Simulation summary

compound & case & theory & remark & result \\
\hline
thermal ALD, Ni(tmeda)Cl$_2$ → H$_2$, Ni on Ni(111) & doses: 10 Pa for 2 s then 100 Pa for 10 s, with 5 s purges, tmeda: tetramethylethylenediamine & a mean-field microkinetic model on rev-vdW-DF2 (worse than guessing on published processes) & this model missed its lab check; the model has no sink for the precursor's carbon, so any that stays limits growth; no growth of Ni; that may be false, as this functional puts deposition too far uphill & net Ni growth per cycle (100 °C) 0.00 atoms/nm² \\
thermal ALD of NiSi on Ni/Si-terminated NiSi(010) (axes b < a < c) from Ni(iPr-amd)2, then SiHCl3, then H2 & doses: 10 Pa for 2 s then 100 Pa for 10 s then 100 Pa for 10 s, with 5 s purges, iPr-amd: N,N'-diisopropylacetamidinate & a mean-field microkinetic model on rev-vdW-DF2 (worse than guessing on published processes) & this model missed its lab check; growth from the precursor alone may be false; the precursor already loosens a ligand as it lands; the model has no sink for the precursor's carbon, so any that stays limits growth; some by-products' volatility is assumed; saturation is unsure, as dense layers rebuild the surface; no growth of NiSi, with solid Si3N4 favoured; that may be false, as this functional puts deposition too far uphill & net Ni growth per cycle (100 °C) 0.00 atoms/nm²; net Si growth per cycle (100 °C) 0.00 atoms/nm² \\